Calculated properties

| crystal | space group | method | result |
|---|---|---|---|
| Mn2IrPtSn2 | P-4m2 | PET-OMat-S (machine-learned potential) | Debye temperature ΘD from the average sound velocity 188.1 K |
| ZrAgKF6 | No. 149 | SevenNet-l3i5 (machine-learned potential) | incompressibility 21 GPa |